Calculations on Cu-site Fe (Fe_Cu) (site 3 of 3) in Mg3IrCu2 (P-3m1) (substitution level 1/12) with r2SCAN+rVV10 (remark: doubtful) yield a density of states within about 0.4 eV of the Fermi level of 0.343 states/eV per atom.